Computed values

Ni₄GeSi (space group Pmn2₁), (100) slab, 5.6 Å thick film
functional: PET-MAD-S 1.6 (machine-learned potential)
surface energy: 1.96 J/m^2

CoNi₄ (space group C2/m), (001) slab, 10.5 Å thick film
functional: WC
remark: doubtful: it includes the strain energy of another functional's geometry
surface energy: 3.02 J/m^2

ZrSiSe (zirconium silicon selenide) (space group P4/nmm), (100) slab, 5.4 Å thick film
functional: SCAN
remark: doubtful: it includes the strain energy of another functional's geometry
surface energy: 1.78 J/m^2

zinc-blende GaAs (space group F-43m), (110) surface, 12.2 Å film
functional: SevenNet-l3i5 (machine-learned potential)
surface energy: 0.54 J/m^2
measured: surface energy 0.87 J/m² ((110) face, fracture energy, fracture experiments)

baddeleyite-type hafnia, (010) slab, 10.3 Å thick film
functional: SevenNet-l3i5+D3(BJ) (machine-learned potential)
remark: doubtful: the cell's symmetry or starting geometry may have kept it from a lower structure
surface energy: 2.65 J/m^2

In (space group I4/mmm), (001) surface, 18.0 Å film
functional: PBE
remark: doubtful: it includes the strain energy of another functional's geometry
surface energy: 0.34 J/m^2
measured: In (I4/mmm): mean surface energy 0.63 J/m² (generally measured just below melting point)

NiCu (space group P6̄m2), (112̄0) slab, 3.7 Å thick film
functional: EAM (force field)
surface energy: 2.85 J/m^2

IrCoNiSi₆ (space group I4mm), (100) slab, 5.8 Å thick film
functional: r2SCAN
remark: doubtful: it includes the strain energy of another functional's geometry
surface energy: 1.61 J/m^2

Ga₂AlAsSb₂ (space group Imm2), (100) slab, 8.5 Å thick film
functional: PBEsol
surface energy: 0.61 J/m^2

Si₂CGe (space group P4̄m2), (100) slab, 12.2 Å thick film
functional: PBE
remark: doubtful: it includes the strain energy of another functional's geometry
surface energy: 0.40 J/m^2

hcp Cu (space group P63/mmc), (0001) surface, 12.6 Å film
functional: PW91
remark: doubtful: it includes the strain energy of another functional's geometry
surface energy: 1.47 J/m^2
measured: Cu (phase not stated): mean surface energy 1.72 J/m² (at the melting point)

HfNbO₄ (space group P4/mmm), (101) slab, 5.8 Å thick film
functional: PBE
surface energy: 0.82 J/m^2